First-principles data

[HSE06] SnGaInMgP4 (I-4, #82): net spin moment = 0.00 μ_B/atom
[r2SCAN0] La2W3O12 (P-421m): net spin moment = 0.00 μ_B/atom
[r2SCAN+rVV10] ZnIn2HfN4 (Pmn21): net spin moment = 0.00 μ_B/atom
[r²SCAN] Sn2Mn2Ba (I4/mmm, #139): net spin moment = 0.00 μ_B/atom